First-principles data

orthorhombic ordered PbSnS<sub>1.5</sub>Te<sub>0.5</sub> (Pmm2) was studied in GGA-PBEsol, where its volume equals 26.8 Å³/atom.

Within r²SCAN, cubic Co<sub>7</sub>Mn (Fm-3m) (at 9 gigapascals) (remark: doubtful) is found to have a volume of 10.7 Å³/atom.